Computed values

According to r2SCAN meta-GGA, NdBiO<sub>2</sub>Br<sub>2</sub> [P4mm] has an enthalpy of formation of -2.21 eV per atom.
At the r2SCAN meta-GGA level, YAl<sub>2</sub>Si<sub>2</sub> [P-3m1] shows an enthalpy of formation of -0.41 eV per atom.
According to r2SCAN meta-GGA, Ag<sub>2</sub>InAlO<sub>4</sub> [P-3m1] has an enthalpy of formation of -1.62 eV per atom.
At the r²SCAN+rVV10 level, Ba<sub>4</sub>In<sub>2</sub>Te<sub>2</sub>Se<sub>5</sub> [P4/mbm] shows an enthalpy of formation of -1.73 eV per atom.
At the r²SCANh level, chalcopyrite silver gallium telluride shows an enthalpy of formation of -0.39 eV per atom. As measured, it has a formation enthalpy of -140.2 kJ/mol.
According to GGA-PBEsol, Nb<sub>5</sub>Sb<sub>4</sub> [I4/m] has an enthalpy of formation of -0.35 eV per atom.
According to r2SCAN meta-GGA, ZrNi<sub>3</sub>Ga<sub>2</sub> [P6<sub>3</sub>/mmc] has an enthalpy of formation of -0.53 eV per atom.
According to r²SCAN+rVV10, WRu<sub>2</sub> [I4<sub>1</sub>/amd] has an enthalpy of formation of 0.01 eV per atom.
At the r²SCAN+rVV10 level, CaTl<sub>3</sub> [Pm-3m] shows an enthalpy of formation of -0.30 eV per atom.
At the r2SCAN meta-GGA level, Sr<sub>2</sub>Ir<sub>2</sub>Ge [Immm] shows an enthalpy of formation of -0.47 eV per atom.
At the r2SCAN meta-GGA level, Sc<sub>6</sub>Fe<sub>2</sub>Cd [Immm] shows an enthalpy of formation of -0.08 eV per atom.
At the r2SCAN meta-GGA level, Cr2B3 [Cmcm] shows an enthalpy of formation of -0.37 eV per atom.